Simulation summary

At the MACE-MPA-0+D3(BJ) (machine-learned potential) level, Ti₂GeO₆ (C2) shows a shear modulus (Hill average) of 16.33 GPa, a Young's modulus (Hill average) of 35.26 GPa, a Poisson's ratio (Hill average) of 0.080, a longitudinal speed of sound in a polycrystal of 3.487 km/s, a transverse speed of sound in a polycrystal of 2.356 km/s and an elastic Debye temperature of 300.2 K.
At the DFT (PBE) level, MoSn₂ (P6₂22) ((0001) biaxial strain, ε = -1.6%) shows an energy relative to the unstrained cell of 7.703 meV/atom and a mean in-plane stress, positive in tension of -4.018 GPa.